Calculated properties

2H-aluminium nitride, Zr-on-Al substitution next to a Zr-on-Al substitution, charge -1, spin 1/2, about Cs symmetry, nucleus: Al with 4 N at 1.87 to 1.89 Å, 2.82 Å from the atom with the most spin, mean of 2 alike; r2SCAN on HSE06 geometries (remark: the isotropic part lacks core polarization); isotropic ²⁷Al HFCC 0.88 MHz; ²⁷Al dipolar hyperfine coupling b (A$_∥$ = a$_{iso}$ + 2b) 1.91 MHz